Simulation summary

| formula | system | theory | remark | φ_Bn at the interface where P points from the electrode into the film [eV] | n-type Schottky barrier with polarisation pointing towards the interface [eV] | p-type SBH (polarization away from the interface) [eV] | depth of the valence-band maximum below the electrode Fermi level (P toward the interface) [eV] |
|---|---|---|---|---|---|---|---|
| t-PbTiO3(001) (space group P4mm) between Ni-terminated NiAl(001) electrodes in short circuit | N = 16 cation planes, terminations TiO2 (bottom) and PbO (top), NiAl electrodes, CsCl structure, in-plane lattice set by the film, sharp interfaces, single domain, P away from the top interface | PBEsol on r2SCAN+rVV10 geometries | the same calculation in HSE06 missed its lab check; carriers spilled into the film in r2SCAN+rVV10, so barriers and fields reflect a pinned band edge, not the interface | 0.76 | -0.44 | 0.85 | 2.06 |
| short-circuited VN(111)/Zn0.67Mg0.33O(0001)/VN(111) capacitor with a wurtzite film and N-terminated electrodes | idealized single-domain stack with sharp interfaces, film of 8 cation planes with minority cations ordered in zigzag chains, its in-plane lattice imposed on VN (NaCl prototype) | r2SCAN+rVV10 | the same calculation in HSE06 missed its lab check; an electrode reconstructed | 0.34 | 0.84 | 1.80 | 1.31 |